Calculated properties

B2O3 (Cc) by r2SCAN, of the electrons alone, at long wavelengths -> optical index n 1.412, Δn 0.148; vs lab value: B2O3 (amorphous): refractive index 1.48; B2O3 (hexagonal, P3121): size of the birefringence 0.033
Mg2V3S5 (C2/m) by HSE06, on the structure from r2SCAN, of the electrons alone, at long wavelengths -> optical index n 2.522, Δn 0.038
ZnGa2S4 (Fd-3m) by r2SCAN, of the electrons alone, at long wavelengths -> optical index n 2.640, Δn 0.000
Mg2(BO3)(OH) (P21) by r2SCAN, of the electrons alone, at long wavelengths -> optical index n 1.506, Δn 0.083
Ag2TaSbO6 (C2/m) by r2SCAN, of the electrons alone, at long wavelengths -> optical index n 2.080, Δn 0.125